Formula	Symmetry	System	Method	Result
Zr3Sb	I-4, tetragonal	-	r²SCAN+rVV10	shear elastic modulus 53 GPa; E-modulus 138 GPa
Sr2ZnAsP	Pmmn	-	DD-r²SCANH with spin-orbit coupling	lowest direct band-to-band transition energy minus band gap in DD-r2SCANH 0.00 eV
Ta15MnZn8N32	P1, triclinic	(010) surface	r2SCAN	surface formation energy 1.40 J/m^2
kesterite ZnCu2GeS4	-	-	HSE06+D3	total magnetic moment per atom 0.00 Bohr magnetons per atom
SnSc3N2	P63/mmc, hexagonal	(0001) surface	r²SCAN+rVV10	surface formation energy 2.18 J/m^2
CdCoDy	Cmcm, orthorhombic	(150) surface	r2SCAN	surface formation energy 1.17 J/m^2
Pt4Pd5Mg2	P-1, triclinic	-	r2SCAN	mass density 13.52 g/cm^3; energy relative to competing phases 33 meV per atom; cohesive energy of the solid 4.63 eV/atom; density of states at the Fermi level 0.98 per eV per atom
NiLa2	Pnma, orthorhombic	-	PBEsol	enthalpy of formation -0.20 eV/atom